Computed values

crystal  space group  case  theory  calculated band gap [eV]
ordered PdGe0.5Si0.5  No. 4  (100) slab, 14.8-Å-thick slab  BLYP  0.00